Compound  Case  Method  Remark  Result
aqueous cleavage of the Si-N bond of Si(OSiH3)(NH2)2-NHSiH3 (a cluster model of silicon oxynitride) by HO2⁻ (keeping its O-O bond)  associative attack at 1 molar etchant, with 3 more water molecules included explicitly  r2SCAN-D4/SMD//B3LYP-D4  this method missed its lab check; the change with temperature is unreliable; ωB97M-V's Si-N barriers are far below those from measured etch rates  base-10 logarithm of the per-bond Eyring rate in s⁻¹ at 80 °C and an etchant concentration of 1 mol L⁻¹ 5.5
Si(OSiH3)(SiH3)2-H + H2O2 + NH3 reaction in water oxidizing the Si-H bond (cluster model of silicon's native oxide)  3 extra waters included explicitly, relative to the preassociated etchant at 1 M, multistep oxidation path  PBE0-D3(BJ)/SMD//B3LYP-D4  this method missed its lab check; the change with temperature is unreliable  log10 of the reaction rate per bond in 1/s from the Eyring equation at 80 °C with the preassociated etchant complex at 1 M 1.5
NH3-mediated Si–Ge bond hydrolysis in SiH(GeH3)2–GeH3 (SiGe cluster model) in water  extra explicit H2O: 3, etchant: 1 mol/L, pathway: direct, no adduct  ωB97M-V/C-PCM//B3LYP-D4  this method missed its lab check; the change with temperature is unreliable; ωB97M-V's barriers for Ge and SiGe are far above those from measured etch rates  base-10 logarithm of the per-bond Eyring rate in s⁻¹ at 80 °C and an etchant concentration of 1 mol L⁻¹ -1.3
the aqueous cleavage of the Sn-O bond of Sn(OH)3-OZn(OH)(H2O)2 (a cluster model of an oxide of In, Ga, Zn or Sn, such as IGZO or ITO) by oxalic acid  3 further explicit waters, etchant at 1 mol/L, a path on which the metal first binds the new group  LC-ωPBE-D3(BJ)/SMD//B3LYP-D4  this method missed its lab check; the change with temperature is unreliable; the metal has fewer neighbors than in many solids, so may react far more easily than its film; the metal may hold too few waters; ωB97M-V's barriers on metals are below measured ones; forms with a further bridge, which can be much lower, were left out  base-10 logarithm of the per-bond Eyring rate in s⁻¹ at 80 °C and an etchant concentration of 1 mol L⁻¹ 0.1
Al–P bond cleavage in AlCl2(H2O)-PH2 (a cluster model of AlP) by HCl in aqueous solution  via initial addition of the incoming ligand to the metal, 1 M etchant as a preformed complex, 3 added explicit waters  DLPNO-CCSD(T)/CBS//B3LYP-D4 plus ωB97M-V/SMD solvation  this method missed its lab check; the change with temperature is unreliable; the metal has fewer neighbors than in many solids, so may react far more easily than its film; the metal may hold too few waters; ωB97M-V's barriers on metals are below measured ones  log10 of the reaction rate per bond in 1/s from the Eyring equation at 80 °C with the preassociated etchant complex at 1 M 5.1
Al-N bond cleavage of Al(OH)2(H2O)-NHAl(OH)2(H2O) by aqueous H2O2 on a path conserving the O-O bond of H2O2, with Al(OH)2(H2O)-NHAl(OH)2(H2O) a cluster model of AlN  3 additional explicit water molecules, 1 M etchant, pathway in which the metal first binds the incoming group  PBE0-D3(BJ)/SMD//B3LYP-D4  this method missed its lab check; the metal has fewer neighbors than in many solids, so may react far more easily than its film; the metal may hold too few waters; ωB97M-V's barriers on metals are below measured ones; forms with a further bridge, which can be much lower, were left out  base-10 logarithm of the per-bond Eyring rate in s⁻¹ at 25 °C and an etchant concentration of 1 mol L⁻¹ 1.0
cleavage by F⁻ with NH4⁺ of the Si–O bond of Si(NH2)3–OSiH3, a silicon oxynitride cluster, in aqueous medium  3 extra explicit H2O, [preassociated etchant] = 1 M, associative mechanism  PBE0-D3(BJ)/SMD//B3LYP-D4  this method missed its lab check; the change with temperature is unreliable; probably overstates the barrier, as another protonated group would leave first  log10 of the reaction rate per bond in 1/s from the Eyring equation at 80 °C with the preassociated etchant complex at 1 M 2.6
Si-C bond cleavage of the SiF3-CH2Cl cluster by the OH⁻ anion in aqueous solution (pristine or plasma-exposed low-k film model)  associative attack at 1 molar etchant, with 3 more water molecules included explicitly  LC-ωPBE-D3(BJ)/SMD//B3LYP-D4  this method missed its lab check; the change with temperature is unreliable  base-10 logarithm of the per-bond Eyring rate in s⁻¹ at 80 °C and an etchant concentration of 1 mol L⁻¹ -6.4
Si–Si bond cleavage by aqueous NH2O⁻ at the (111)-like SiH-Si corner site of the H-terminated Si10 cage cluster  associative attack at 1 molar etchant, with 3 more water molecules included explicitly  PBE0-D3(BJ)/SMD//B3LYP-D4  this method missed its lab check; the change with temperature is unreliable  base-10 logarithm of the per-bond Eyring rate in s⁻¹ at 80 °C and an etchant concentration of 1 mol L⁻¹ -0.6
aqueous cleavage of the Si-N bond of Si(SiH3)3-NHSiH3 (a cluster model of silicon-rich nitride) by acid hydrolysis with H3O⁺  associative attack at 1 molar etchant, with 3 more water molecules included explicitly  ωB97M-V/C-PCM//B3LYP-D4  this method missed its lab check; the change with temperature is unreliable; rough, as its top isn't a saddle; ωB97M-V's Si-N barriers are far below those from measured etch rates  base-10 logarithm of the per-bond Eyring rate in s⁻¹ at 80 °C and an etchant concentration of 1 mol L⁻¹ 5.2; base-10 logarithm of the per-bond Eyring rate in s⁻¹ at 160 °C and an etchant concentration of 1 mol L⁻¹ 5.2
Ge–O bond cleavage in Ge(OH)3-OGe(OH)3 (a cluster model of GeO2) by H3PO4 in aqueous solution  associative attack at 1 molar etchant, with 6 more water molecules included explicitly  ωB97M-V/C-PCM//B3LYP-D4  this method missed its lab check; the change with temperature is unreliable; B3LYP-D4 and ωB97M-V disagree, so the saddle may be misplaced  base-10 logarithm of the per-bond Eyring rate in s⁻¹ at 80 °C and an etchant concentration of 1 mol L⁻¹ 2.4; base-10 logarithm of the per-bond Eyring rate in s⁻¹ at 160 °C and an etchant concentration of 1 mol L⁻¹ 1.8
rupture of the Si–N bond of Si(NH2)2(OH)-N(SiH3)2 (a molecular model of silicon nitride) by the OH⁻ anion together with the N(CH3)4⁺ cation in water  3 extra explicit H2O, [preassociated etchant] = 1 M, associative mechanism  ωB97M-V/C-PCM//B3LYP-D4  this method missed its lab check; the change with temperature is unreliable; ωB97M-V's Si-N barriers are far below those from measured etch rates  log10 of the reaction rate per bond in 1/s from the Eyring equation at 80 °C with the preassociated etchant complex at 1 M 3.1
Si-Si oxidation in SiH(SiH3)F-SiH3 (Si cluster model) by aqueous H2O2 + NH3  3 extra waters included explicitly, relative to the preassociated etchant at 1 M, multistep oxidation path  PBE0-D3(BJ)/SMD//B3LYP-D4  this method missed its lab check; the change with temperature is unreliable  log10 of the reaction rate per bond in 1/s from the Eyring equation at 80 °C with the preassociated etchant complex at 1 M 6.1
W–O bond cleavage in WO2(OH)-OWO2OH (a cluster model of WO3) by F⁻ in aqueous solution  2 additional explicit water molecules, 1 M etchant, pathway in which the metal first binds the incoming group  LC-ωPBE-D3(BJ)/SMD//B3LYP-D4  this method missed its lab check; the change with temperature is unreliable; the metal has fewer neighbors than in many solids, so may react far more easily than its film; the metal may hold too few waters; ωB97M-V's barriers on metals are below measured ones; forms with a further bridge, which can be much lower, were left out  base-10 logarithm of the per-bond Eyring rate in s⁻¹ at 80 °C and an etchant concentration of 1 mol L⁻¹ 7.5
aqueous cleavage of the Si-C bond of SiF3-CH2SiH3 (a cluster model of SiC or SiCO) by OH⁻ with N(CH3)4⁺  3 extra explicit H2O, [preassociated etchant] = 1 M, associative mechanism  r2SCAN-D4/SMD//B3LYP-D4  this method missed its lab check; the change with temperature is unreliable  log10 of the reaction rate per bond in 1/s from the Eyring equation at 80 °C with the preassociated etchant complex at 1 M -5.7
aqueous cleavage of the Si-O bond of Si(C(CH3)3)(CH3)2-OSiH3 (a cluster model of a silylated oxide or low-k film) by H3PO4  extra explicit H2O: 3, etchant: 1 mol/L, pathway: direct, no adduct  LC-ωPBE-D3(BJ)/SMD//B3LYP-D4  this method missed its lab check; the change with temperature is unreliable  base-10 logarithm of the per-bond Eyring rate in s⁻¹ at 80 °C and an etchant concentration of 1 mol L⁻¹ -8.2; base-10 logarithm of the per-bond Eyring rate in s⁻¹ at 160 °C and an etchant concentration of 1 mol L⁻¹ -6.0